1. monoclinic HfO2 (P21/c), C on O's site next to Ca on Hf's site, charge -1, spin 1/2, on the O site with 3 Hf at a mean 2.08 Å, about C1 symmetry: r2SCAN on HSE06 geometries N↑ − N↓ summed over all C atoms 0.71 electrons, N↑ − N↓ summed over all Ca atoms 0.00 electrons, N↑ − N↓ summed over all Hf atoms 0.07 electrons, N↑ − N↓ summed over all O atoms 0.22 electrons
2. SiO2 (amorphous, surface OH: 4.1 nm⁻²), band of the Si-O stretch of OH bonded to Si (2 modes per cell) at the reacting site after the step O-H* + Si(nPr)(OMe)3 → O-Si(nPr)(OMe)2* + MeOH, A_cell = 1.5 nm²: r2SCAN+rVV10 (remark: one small patch, and a learned potential made the glass; the product may have lower forms; less sure, as it couples to atoms that were held) weight of the assigned motion in the band 73 %